reedmergnerite (NaSi3BO8) by vdW-DF2 → formation enthalpy -2.79 eV atom⁻¹
thallium tantalum sulfide TlTaS3 [Pnma, #62] by GGA-PBEsol → formation enthalpy -0.80 eV atom⁻¹
Ag5SbS4 [Cmc21] by GGA-PBE → formation enthalpy -0.10 eV atom⁻¹
BeAlSiO4(OH) [P2_1/c, #14] by SCAN → formation enthalpy -2.83 eV atom⁻¹; vs experiment: formation enthalpy -2533 kJ/mol, or -2.9169 eV/atom (euclase, 298 K)
L21 Ni2TaAl by vdW-DF3-opt2 → formation enthalpy -0.47 eV atom⁻¹
cesium indium telluride CsInTe2 [C2/c, #15] by r²SCAN+rVV10 → formation enthalpy -0.92 eV atom⁻¹
rutile ferrous fluoride [P4_2/mnm, #136] by rVV10 → formation enthalpy -2.06 eV atom⁻¹; vs experiment: formation enthalpy -706 kJ/mol, or -2.44 eV/atom (TiO2 type)
CaTa4O11 [P6322] by GGA-PBE → formation enthalpy -2.94 eV atom⁻¹